{"formula": "a free-standing (010) film of 7 cation layers cut from monoclinic (P21/c) Hf0.5Zr0.5O2", "case": "Hf and Zr in alternate planes, bare", "xc": "r2SCAN+rVV10", "remark": "not checked against measurements", "spacing between cation layers 1 and 2 (counted from the surface, mean of both faces) [Å]": 2.397, "spacing between cation layers 2 and 3 (counted from the surface, mean of both faces) [Å]": 2.644, "spacing between cation layers 3 and 4 (counted from the surface, mean of both faces) [Å]": 2.596}
{"formula": "a free-standing (100) film of 6 cation layers cut from antipolar orthorhombic (Pbca) ZrO2", "case": "indexed on a 10.1 × 5.3 × 5.1 Å cell, with 1 NH3 taken up on each face per 27 Å² cell", "xc": "r2SCAN+rVV10", "remark": "not checked against measurements", "spacing between cation layers 1 and 2 (counted from the surface, mean of both faces) [Å]": 2.282, "spacing between cation layers 2 and 3 (counted from the surface, mean of both faces) [Å]": 2.713, "spacing between cation layers 3 and 4 (counted from the surface, mean of both faces) [Å]": 2.320}
{"formula": "a free-standing (101) film of 8 cation layers cut from polar orthorhombic (Pca21) HfO2", "case": "polar axis c, with 1 H2O taken up on each face per 36 Å² cell", "xc": "r2SCAN+rVV10", "remark": "not checked against measurements; it may have no barrier to the lower form; only metastable", "spacing between cation layers 1 and 2 (counted from the polarization's positive face) [Å]": 1.504, "spacing between cation layers 2 and 3 (counted from the polarization's positive face) [Å]": 1.933, "spacing between cation layers 3 and 4 (counted from the polarization's positive face) [Å]": 1.804, "spacing between cation layers 4 and 5 (counted from the polarization's positive face) [Å]": 1.856, "spacing between cation layers 5 and 6 (counted from the polarization's positive face) [Å]": 1.845, "spacing between cation layers 6 and 7 (counted from the polarization's positive face) [Å]": 1.907}
{"formula": "a free-standing (110) film of 4 cation layers cut from rutile (P42/mnm) SnO2", "case": "at +2% biaxial strain, bare", "xc": "r2SCAN+rVV10", "remark": "not checked against measurements", "spacing between cation layers 1 and 2 (counted from the surface, mean of both faces) [Å]": 3.383, "spacing between cation layers 2 and 3 (counted from the surface, mean of both faces) [Å]": 3.324}
{"formula": "free-standing α-Ga2O3(11-20) thin film (corundum, R-3c, 2 cation layers)", "case": "5.0 x 5.0 x 13.4 Å reference cell for hkl, uncovered surfaces", "xc": "r2SCAN+rVV10", "remark": "not checked against measurements; it may have no barrier to the lower form; only metastable", "spacing between cation layers 1 and 2 (counted from the surface, mean of both faces) [Å]": 2.432}
{"formula": "a free-standing (101) film of 4 cation layers cut from anatase (I41/amd) TiO2", "case": "2×1 cell, with 1 × (O replaced by 2 F) on each face per 39 Å² cell", "xc": "r2SCAN+rVV10", "remark": "not checked against measurements", "spacing between cation layers 1 and 2 (counted from the surface, mean of both faces) [Å]": 3.522, "spacing between cation layers 2 and 3 (counted from the surface, mean of both faces) [Å]": 3.508}
{"formula": "a free-standing (100) film of 8 cation layers cut from rock salt (Fm-3m) MgO", "case": "2×2 cell, with 2 × (O replaced by 2 F) on each face per 35 Å² cell", "xc": "r2SCAN+rVV10", "remark": "not checked against measurements", "spacing between cation layers 1 and 2 (counted from the surface, mean of both faces) [Å]": 2.604, "spacing between cation layers 2 and 3 (counted from the surface, mean of both faces) [Å]": 2.103, "spacing between cation layers 3 and 4 (counted from the surface, mean of both faces) [Å]": 2.095, "spacing between cation layers 4 and 5 (counted from the surface, mean of both faces) [Å]": 2.096}
{"formula": "wurtzite AlN (0001) slab model (space group P63mc, 2 cation layers, no substrate)", "case": "bare, faces named by its polarization as cut", "xc": "r2SCAN+rVV10", "remark": "not checked against measurements; the film left that phase as it relaxed, and what it became depends on the search", "spacing between cation layers 1 and 2 (counted from the polarization's positive face) [Å]": 2.041}
{"formula": "wurtzite GaN (11-20) slab model (space group P63mc, 16 cation layers, no substrate)", "case": "nothing adsorbed on either face", "xc": "r2SCAN+rVV10", "remark": "not checked against measurements", "spacing between cation layers 1 and 2 (counted from the surface, mean of both faces) [Å]": 1.338, "spacing between cation layers 2 and 3 (counted from the surface, mean of both faces) [Å]": 1.657, "spacing between cation layers 3 and 4 (counted from the surface, mean of both faces) [Å]": 1.572, "spacing between cation layers 4 and 5 (counted from the surface, mean of both faces) [Å]": 1.597, "spacing between cation layers 5 and 6 (counted from the surface, mean of both faces) [Å]": 1.589, "spacing between cation layers 6 and 7 (counted from the surface, mean of both faces) [Å]": 1.591}